DFT results

- SiC (space group P63mc), interstitial C at the Si core of the basal 90° Shockley partial, 4H polytype, Burgers vector 1/3⟨1-100⟩, line along ⟨11-20⟩, glide plane (0001), core structure: glide set, with the double-period reconstruction, one defect per 12.3 Å of line: HSE06 on r2SCAN geometries (remark: not checked against measurements) charge transition level ε(+2/+1) in the bulk, relative to the VBM 0.99 eV, charge transition level ε(+1/0) in the bulk, relative to the VBM 1.52 eV, charge transition level ε(0/-1) in the bulk, relative to the VBM 2.58 eV, charge transition level ε(-1/-2) in the bulk, relative to the VBM 2.69 eV
- Si (space group Fd-3m, No. 227), Mg on Si's site at the Frank partial of interstitial type, Burgers vector 1/3⟨111⟩, line along ⟨110⟩, fault plane (111), core structure: 5/7 ring, with every atom fourfold, one defect per 15.4 Å of line: DFT (r2SCAN) (remark: not checked against measurements) charge transition level ε(+1/0) in the bulk, relative to the VBM 0.08 eV, charge transition level ε(0/-1) in the bulk, relative to the VBM 0.28 eV, charge transition level ε(-1/-2) in the bulk, relative to the VBM 0.60 eV